half-Heusler HfCoBi by r²SCAN => B_0 137 GPa
RbKPdBr2Cl2 (P2/m) by vdW-DF2 => effective mass of electrons 0.80 m0
hexagonal TiHfS4 (P-6m2, No. 187) by AM05+SOC => DOS within ~0.2 eV of E_F 0.402 states/eV per atom
cubic Cd3In (Pm-3m, No. 221) by PET-OMAD-S (machine-learned potential) => volume 22.0 Å³ per atom
rhombohedral MoCuAl4 (R-3m, No. 166) by PET-MAD-S 1.6 (machine-learned potential) => arithmetic mean of the Voigt and Reuss shear moduli 25.99 GPa, modulus of elasticity (Hill average) 71.90 GPa, stiffness matrix element C11 116.2 GPa, stiffness matrix element C12 89.52 GPa, stiffness matrix element C13 98.23 GPa, stiffness matrix element C33 126.3 GPa
RbAg3Te2 (P-3m1) by rMS-RPBEl => effective mass of electrons 0.52 m0
hcp Au, +1% uniaxial strain along [11-20], other dimensions held by LDA => lowest zone-centre optic mode frequency (negative when imaginary) 30.37 cm⁻¹
tetragonal BeHgSn2As4 (I-42m, No. 121) by GGA-PBEsol => stiffness matrix element C44 41.25 GPa, Poisson's ratio from the Hill-averaged bulk and shear moduli 0.279, longitudinal wave velocity of the polycrystalline aggregate 4.072 km s⁻¹, polycrystalline shear wave velocity 2.255 km s⁻¹, Debye temperature derived from elastic moduli 256.8 K
tetragonal AgLaSn (P4/nmm, No. 129) by HSE => DOS within ~0.2 eV of E_F 0.243 states/eV per atom
trigonal Sn5Si2C (P3m1, No. 156) by HSE => B_0 61 GPa
orthorhombic In3AlSbAs3 (Pmm2, No. 25) by GW (G₀W₀@r2SCAN) => calculated smallest direct gap 0.736 eV
Hf4ZnP (I422) by HSE => DOS within ~0.2 eV of E_F 0.596 states/eV per atom